DFT results

We ran PBEsol + SOC on orthorhombic Sr2PdPt2 (Immm, no. 71) and found that its plasma energy is 3.1 eV, its root mean square Fermi speed is 0.48 ×10⁶ m/s, its states of both spins at Fermi level is 0.38 per eV per atom, its electron phonon coupling lambda is 0.21, its transport electron phonon coupling is 0.19 and its phonon energy below which half of the transport coupling lies is 11 meV.